First-principles data

formula & space group & method & result \\
\hline
Ga₄HgAs₄S & R3m & r2SCAN & √⟨u²⟩ per Cartesian component for Hg at 0 K 0.045 Å; √⟨u²⟩ per Cartesian component for Ga at 0 K 0.043 Å; √⟨u²⟩ per Cartesian component for As at 0 K 0.041 Å; √⟨u²⟩ per Cartesian component for S at 0 K 0.052 Å \\
PbNiSe₂O₆ & Cmc2₁ & r²SCAN+U & √⟨u²⟩ per Cartesian component for Pb at 0 K 0.038 Å; √⟨u²⟩ per Cartesian component for Ni at 0 K 0.042 Å; √⟨u²⟩ per Cartesian component for Se at 0 K 0.039 Å; √⟨u²⟩ per Cartesian component for O at 0 K 0.063 Å \\
WFeMn₂O₆ & P1 & r²SCAN+U & √⟨u²⟩ per Cartesian component for Mn at 0 K 0.046 Å; √⟨u²⟩ per Cartesian component for Fe at 0 K 0.043 Å; √⟨u²⟩ per Cartesian component for W at 0 K 0.028 Å; √⟨u²⟩ per Cartesian component for O at 0 K 0.057 Å \\
MnMgBi₂O₆ & R3 & r²SCAN+U & √⟨u²⟩ per Cartesian component for Bi at 0 K 0.032 Å; √⟨u²⟩ per Cartesian component for Mg at 0 K 0.048 Å; √⟨u²⟩ per Cartesian component for Mn at 0 K 0.034 Å; √⟨u²⟩ per Cartesian component for O at 0 K 0.057 Å \\
VCuAgO₄ & I4̄ & r2SCAN & √⟨u²⟩ per Cartesian component for Ag at 0 K 0.049 Å; √⟨u²⟩ per Cartesian component for Cu at 0 K 0.047 Å; √⟨u²⟩ per Cartesian component for V at 0 K 0.043 Å; √⟨u²⟩ per Cartesian component for O at 0 K 0.065 Å \\
gamma-Sr₂GeSe₄ & - & r²SCAN+rVV10 & √⟨u²⟩ per Cartesian component for Sr at 0 K 0.050 Å; √⟨u²⟩ per Cartesian component for Ge at 0 K 0.042 Å; √⟨u²⟩ per Cartesian component for Se at 0 K 0.047 Å \\
MnCaTeO₆ & P312 & r²SCAN+U & √⟨u²⟩ per Cartesian component for Ca at 0 K 0.048 Å; √⟨u²⟩ per Cartesian component for Mn at 0 K 0.035 Å; √⟨u²⟩ per Cartesian component for Te at 0 K 0.029 Å; √⟨u²⟩ per Cartesian component for O at 0 K 0.054 Å \\
In₂AuCuS₄ & Fmm2 & r2SCAN & √⟨u²⟩ per Cartesian component for Cu at 0 K 0.056 Å; √⟨u²⟩ per Cartesian component for Au at 0 K 0.042 Å; √⟨u²⟩ per Cartesian component for In at 0 K 0.043 Å; √⟨u²⟩ per Cartesian component for S at 0 K 0.053 Å \\
SnBaS₂ & Pm & r²SCAN+rVV10 & √⟨u²⟩ per Cartesian component for Ba at 0 K 0.040 Å; √⟨u²⟩ per Cartesian component for Sn at 0 K 0.043 Å; √⟨u²⟩ per Cartesian component for S at 0 K 0.057 Å \\
CuAg₅F₈ & I4̄ & r2SCAN & √⟨u²⟩ per Cartesian component for Ag at 0 K 0.050 Å; √⟨u²⟩ per Cartesian component for Cu at 0 K 0.049 Å; √⟨u²⟩ per Cartesian component for F at 0 K 0.074 Å \\
CuS₂F & C222₁ & r²SCAN+rVV10 & √⟨u²⟩ per Cartesian component for Cu at 0 K 0.050 Å; √⟨u²⟩ per Cartesian component for S at 0 K 0.053 Å; √⟨u²⟩ per Cartesian component for F at 0 K 0.068 Å \\
BaBiRuO6 & P312 & r2SCAN & √⟨u²⟩ per Cartesian component for Ba at 0 K 0.040 Å; √⟨u²⟩ per Cartesian component for Bi at 0 K 0.030 Å; √⟨u²⟩ per Cartesian component for Ru at 0 K 0.034 Å; √⟨u²⟩ per Cartesian component for O at 0 K 0.060 Å \\
WPtSrO₆ & P312 & r2SCAN & √⟨u²⟩ per Cartesian component for Sr at 0 K 0.042 Å; √⟨u²⟩ per Cartesian component for Pt at 0 K 0.028 Å; √⟨u²⟩ per Cartesian component for W at 0 K 0.029 Å; √⟨u²⟩ per Cartesian component for O at 0 K 0.056 Å \\
W₃Ca₂O₈ & Cm & r²SCAN+U & √⟨u²⟩ per Cartesian component for Ca at 0 K 0.046 Å; √⟨u²⟩ per Cartesian component for W at 0 K 0.025 Å; √⟨u²⟩ per Cartesian component for O at 0 K 0.052 Å \\
Rb2MnF6 & P63mc & r²SCAN+U & √⟨u²⟩ per Cartesian component for Rb at 0 K 0.052 Å; √⟨u²⟩ per Cartesian component for Mn at 0 K 0.044 Å; √⟨u²⟩ per Cartesian component for F at 0 K 0.070 Å \\
AlGaSbAs & R3m & r²SCAN+rVV10 & √⟨u²⟩ per Cartesian component for Ga at 0 K 0.045 Å; √⟨u²⟩ per Cartesian component for Al at 0 K 0.053 Å; √⟨u²⟩ per Cartesian component for Sb at 0 K 0.040 Å; √⟨u²⟩ per Cartesian component for As at 0 K 0.042 Å \\